Computed values

- ordered BeZnS0.5Te1.5 in Pmm2: PBEsol harmonic mean of the directional hole effective masses 0.282 m_e
- Lu6IrO12 in R-3: PBEsol harmonic mean of the directional hole effective masses 2.551 m_e, Hill shear modulus 71.01 GPa, E_Hill 185.7 GPa, elastic stiffness c11 250.1 GPa, elastic stiffness c12 131.4 GPa, elastic stiffness c13 103.6 GPa
- BaCaSnAsP in Cmc21: PBEsol harmonic mean of the directional hole effective masses 0.313 m_e, energy of mixing ΔE_mix (reference states: BaCaSnAs2 and BaCaSnP2, both in space group Cmc21) 12.37 meV per atom
- BaAg2GeSeS3 in Cm: r2SCAN harmonic mean of the directional hole effective masses 0.526 m_e
- NaAcPo2 in R-3m: r2SCAN harmonic mean of the directional hole effective masses 0.525 m_e
- uranyl metaborate in C2/c, ultrathin sheet, 1L nanosheet: PBEsol+U+D4 harmonic mean of the directional hole effective masses 5.356 m_e
- Sn2Te5 in C2/m: r2SCAN harmonic mean of the directional hole effective masses 0.126 m_e
- Tl2ZnF4 in I4/mmm: GLLB-SC harmonic mean of the directional hole effective masses 3.487 m_e